At the GFN1-xTB (tight binding) level, SnSi5C6 (C222) shows a V/N of 11.5 Å³ per atom.

According to LDA, LaCeIr2Ga6 (Amm2) has a V/N of 18.7 Å³ per atom.

At the Stillinger-Weber (force field) level, CdHg2Zn2Se5 (R3m) (under biaxial strain of +3.6% in the (0001) plane) shows a V/N of 26.8 Å³ per atom.

At the PET-MAD-S 1.6 (machine-learned potential) level, RaSrSTe (R3m) shows a V/N of 36.5 Å³ per atom.

According to PBEsol, L12 Cu3Al (Pm-3m) has a V/N of 12.0 Å³ per atom.

At the SG4 level, Au4SnSiBi4 (Pm) shows a V/N of 24.8 Å³ per atom.

According to r²SCAN+rVV10, Cu2Si (Cmcm) has a V/N of 11.8 Å³ per atom.

At the PBEsol level, Mg3ZnO4 (Pmm2) shows a V/N of 11.1 Å³ per atom.

According to r²SCAN, strontium fluorotitanate (Fm-3m) has a V/N of 19.7 Å³ per atom.

At the r²SCAN+D3(BJ) level, Al4Se3S3 (Cm) shows a V/N of 21.1 Å³ per atom.

According to PBEsol, Ca4Mn4Sn3Ge (I4mm) (remark: not the ground state) has a V/N of 22.8 Å³ per atom.

At the LDA level, Si5C (Imm2) shows a V/N of 16.0 Å³ per atom.

At the r²SCAN level, HgInPTe (R3m) (under biaxial strain of -1.5% in the (10-10) plane) shows a V/N of 29.6 Å³ per atom.

At the vdW-DF3-opt2 level, TiHfSb (I4/mmm) shows a V/N of 20.4 Å³ per atom.

At the PBEsol level, CsLi2Sb (R-3m) shows a V/N of 31.2 Å³ per atom.

According to rMS-RPBEl, InAl5P4Bi2 (P3m1) has a V/N of 24.9 Å³ per atom.